Calculated properties

1. CCHCHCHCCHCHC(ads) → CHCHCHC(ads) + CCHCHC(ads) on N-covered Rh(111), initial N coverage 4.0 atoms nm⁻², slab area 1.01 × 10⁻¹⁴ cm² per cell: harmonic transition-state theory on optB88-vdW//rev-vdW-DF2 (remark: the same calculation in rev-vdW-DF2 missed its lab check on clean surfaces' barriers; the layer rearranges into a higher form than its reference, and a lower one may exist) 200 °C forward rate constant, log10(k/s⁻¹) -0.6, 300 °C forward rate constant, log10(k/s⁻¹) 1.9, 400 °C forward rate constant, log10(k/s⁻¹) 3.6, base-10 logarithm of the per-site reverse rate constant in s⁻¹ at 300 °C and unit coverages 4.8
2. reaction Ru(cymene)* + O* → Ru(cyclo[C(CH(CH3)2)CHCHC(CH2)CHCH])* + OH* on Ru(0001), cymene: p-cymene: harmonic transition-state theory on r2SCAN+rVV10//rev-vdW-DF2 (remark: the same calculation in rev-vdW-DF2 missed its lab check on barriers; no saddle, and the path may rise further) log10 of the forward rate coefficient in s⁻¹ per surface site at 200 °C, for unit coverages of the reactants -3.3, log10 of the forward rate coefficient in s⁻¹ per surface site at 300 °C, for unit coverages of the reactants -0.5, log10 of the forward rate coefficient in s⁻¹ per surface site at 400 °C, for unit coverages of the reactants 1.4, base-10 logarithm of the per-site reverse rate constant in s⁻¹ at 300 °C and unit coverages 0.3
3. *N2H4 → *NH2NH + *H on Mo(110) predosed with oxygen to 8.0 atoms nm⁻², slab area 1.12 × 10⁻¹⁴ cm² per cell: harmonic transition-state theory on RPBE//rev-vdW-DF2 (remark: the barrier may be too high, as the path starts above the reactants' lowest state) 200 °C forward rate constant, log10(k/s⁻¹) 1.4, 300 °C forward rate constant, log10(k/s⁻¹) 3.3, 400 °C forward rate constant, log10(k/s⁻¹) 4.6, base-10 logarithm of the per-site reverse rate constant in s⁻¹ at 300 °C and unit coverages -2.3
4. the reaction C2H5* → C2H4* + H* on Ni/Si-terminated NiSi(010) (axes b < a < c): harmonic transition-state theory on r2SCAN+rVV10//rev-vdW-DF2 (remark: the same calculation in rev-vdW-DF2 missed its lab check on barriers) 200 °C forward rate constant, log10(k/s⁻¹) -0.5, 300 °C forward rate constant, log10(k/s⁻¹) 1.7, 400 °C forward rate constant, log10(k/s⁻¹) 3.3, base-10 logarithm of the per-site reverse rate constant in s⁻¹ at 300 °C and unit coverages -3.5
5. step in which adsorbed IrCl(CO)3 and adsorbed Si react to give adsorbed Ir(CO)3 and adsorbed SiCl on Ir(111): harmonic transition-state theory on optB88-vdW//rev-vdW-DF2 (remark: the same calculation in rev-vdW-DF2 missed its lab check on barriers) log10 of the forward rate coefficient in s⁻¹ per surface site at 200 °C, for unit coverages of the reactants 9.3, log10 of the forward rate coefficient in s⁻¹ per surface site at 300 °C, for unit coverages of the reactants 9.9, log10 of the forward rate coefficient in s⁻¹ per surface site at 400 °C, for unit coverages of the reactants 10.4, base-10 logarithm of the per-site reverse rate constant in s⁻¹ at 300 °C and unit coverages 2.9